First-principles data

crystal	system	theory	remark	result
AlN(101̄0) with coadsorbed OH (one on each surface Al) and H (one on each surface N)	etch step *Al + *NH2 + HF(g) → *Al-F + NH3(g) (HF turning NH2 into NH3; once the site has reacted with 1 HF), A_cell = 0.93 nm²	r2SCAN+rVV10	the surface is metastable, as it has a lower form	ZPE(adsorbed reactant state) − ZPE(separated reactants) 0.08 eV; zero-point energy correction to the reaction energy from separated reactants to separated products 0.00 eV
amorphous ternary oxide containing gallium and zinc in a mole ratio of 5 to 1	Ga atom (bonded to 5 O; 3.27 Å from the defect) at an O vacancy holding one H (charge -1; as H on metal; the missing O was bonded to 3 Ga; nearest metals Ga at 1.6 Å, Ga at 1.7 Å, Ga at 2.1 Å, Ga at 3.2 Å and Ga at 3.6 Å)	DFT-r2SCAN	such values missed their lab check; a learned potential made the glass; metals trap two of the electrons	⁷¹Ga C_Q -14.9 MHz; EFG asymmetry parameter η 0.31
monoclinic Ga₂O₃	(Hf_Ga–Ca_Ga) defect complex, charge +1, spin 1/2, on the Ga site with 6 O at a mean 2.00 Å and the Ga site with 6 O at a mean 2.00 Å, about C1 symmetry, nucleus: O with 2 Ga at 1.91 to 2.07 Å and 1 Ca at 2.29 Å, with the most spin	r2SCAN on HSE06 geometries	-	¹⁷O quadrupole coupling constant -11.3 MHz; spin density integrated over the atom's Voronoi cell 0.707 electrons
amorphous 3:1:1 indium-gallium-zinc oxide	O atom (neighbours Zn at 1.85 Å (which has 4 O), Zn at 1.95 Å (4 O), In at 2.15 Å (5 O); 2.55 Å from the defect) at interstitial H (charge -1; as H on metal; nearest metals Zn at 1.6 Å, In at 1.9 Å, In at 2.3 Å, Zn at 3.0 Å and Zn at 3.5 Å)	DFT-r2SCAN	not checked against measurements; a learned potential made the glass; usually not the lowest form at this charge; without the cell's charged background, about 0.2 eV higher per unit of positive charge; with the core hole its sign may differ	ΔEB(O 1s, initial state) with respect to the pristine-film O average -1.00 eV; defect-induced initial-state shift in the O 1s binding energy of the same atom -0.34 eV
BCl₃/r-GeO₂(110) (clean)	coverage 0.93 per nm², reacted: split into BCl2 (on O) and Cl (on Ge), 1 B-Cl bond opened	RPBE-D3//r2SCAN+rVV10	not checked against measurements; depends on the slab's thickness; other products may be lower	reactive adsorption energy E_ads vs. gas-phase adsorbate (more negative = stronger binding) -1.60 eV
F-covered Au(111) (0.9 F atoms per nm² on the terrace)	etch step *AuF + *F → AuF2(g) (the Au is an adatom, and takes F from the terrace), 1.16 nm² slab cell	transition-state theory on r2SCAN+rVV10	not checked against measurements; the products lie above the transition state	log10 of the first-order rate constant k (s⁻¹) for crossing the barrier at 25 °C 7.6; log10 of the first-order rate constant k (s⁻¹) for crossing the barrier at 250 °C 9.7; log10 of the first-order rate constant k (s⁻¹) for crossing the barrier at 600 °C 10.9
Ba- and Mo-codoped o-ZrO₂ (Pca2₁), Ba at 3.12% and Mo at 3.12% of the cation sublattice	no applied stress, one SQS realization with cell contents Zr₃₀BaMoO₆₄	DFT-PBEsol	-	direction-averaged clamped-strain static permittivity 29.8; εa at fixed strain (static, long axis) 24.8; b-axis static k value at fixed strain 32.8; static dielectric tensor component ε33 at fixed strain, with 3 along the polar axis c 31.8
amorphous 1:4:1 indium-gallium-zinc oxide	Ga atom (bonded to 5 O; 3.28 Å from the defect) at an O vacancy holding one H (charge -1; as H on metal; the missing O was bonded to 1 In, 2 Ga and 1 Zn; nearest metals Ga at 1.7 Å, Zn at 2.1 Å, In at 2.3 Å, Ga at 2.6 Å and Ga at 3.4 Å)	HSE06 on r2SCAN geometries	such values missed their lab check; a learned potential made the glass; metals trap two of the electrons, and in HSE06 such forms are almost never as stable as charge +1; includes a lasting rearrangement of the glass	⁷¹Ga C_Q 16.8 MHz